## Ca2PbBr6 [P-31m], (10-10) surface, 18.9 Å film
r²SCAN results
calculated minimum direct band gap: 4.102 eV

## monoclinic Ta$_2$Nb$_4$As$_3$P$_3$ [C2], silicon at the phosphorus position (next to 3 Nb and 3 Ta), substituted fraction x = 1/9
r²SCAN results
unit-cell parameter a: 4.809 Å
lattice parameter b: 11.58 Å
unit cell dimension c: 7.579 Å
avg. dopant–NN distance (6 neighbors): 2.587 Å
ΔV/V (per-atom volumes): 0.282 %

## triclinic AgPS$_4$ [P$\bar{1}$]
r2SCAN+D3(BJ) results
unit-cell parameter a: 5.817 Å
lattice parameter b: 6.909 Å
unit cell dimension c: 7.728 Å

## tetragonal ZnInGa [P4/nmm]
DFT-LDA results
density of electronic states g(E) within roughly 0.4 eV on either side of the Fermi level: 0.401 states/eV per atom

## trigonal RuRhCoAl (11$\bar{2}$0) [P3m1], d$_{slab}$ = 8.2 Å
HSE results
magnetic moment per atom: 0.98 μB/atom

## LaIr2Al2 [P4/nmm], (100) surface, 6.4 Å film
HSE results
calculated band gap E$_g$: 0.00 eV

## tetragonal ordered Mg$_{0.2}$Hg$_{0.4}$Zn$_{0.4}$Se [I$\bar{4}$m2], indium at the zinc position, substituted fraction x = 1/10
HSE results
calculated max. energy gap near E$_F$: 1.173 eV
calculated highest occupied to lowest unoccupied eigenvalue gap: 0.000 eV

## cubic Mo$_3$Ni [Pm$\bar{3}$n]
PET-OMat-S (machine-learned potential) results
volume: 14.5 Å³/atom

## Na$_3$Sr$_3$Sb$_2$Bi, (10$\bar{1}$0) surface slab, about 14 Å thick, orientation given in the ordered crystal's axes, with barium in place of the outermost strontium
HSE results
conduction band minimum below the vacuum level: 1.72 eV

## hexagonal AuAl (0001) [P6$_3$/mcm], d$_{slab}$ = 4.8 Å
r2SCAN+SOC results
calculated band gap E$_g$: 0.00 eV
lab value: bulk AuAl (monoclinic B31, P21/m): band gap = 0 eV (metallic, no gap)

## hexagonal Sc$_3$Ga [P6$_3$/mmc]
r²SCAN results
volume: 21.0 Å³/atom

## trigonal PoBiBr [P3m1], two-dimensional structure, 1-layer slab
DFT-LDA results
calculated minimum direct band gap: 1.414 eV

## monoclinic La$_2$Ir$_2$Ni [C2/m], neutral hydrogen interstitial defect, pure-element reservoirs, 30-atom supercell
r²SCAN results
formation energy: -0.25 eV

## monoclinic ordered Ba$_{0.75}$Sr$_{0.25}$CdSbBr [Pm]
HSE results
calculated band gap E$_g$: 0.80 eV

## cubic CaLaCo$_4$ [F$\bar{4}$3m], neutral lanthanum on the calcium site, pure-element reservoirs, 24-atom supercell
SevenNet-0 (machine-learned potential) results
formation energy: -0.50 eV

## hexagonal Y$_2$LuScO$_6$ [P$\bar{6}$m2], chlorine at the oxygen position (next to 3 Lu), substituted fraction x = 1/18
r2SCANh results
calculated highest occupied to lowest unoccupied eigenvalue gap: 0.000 eV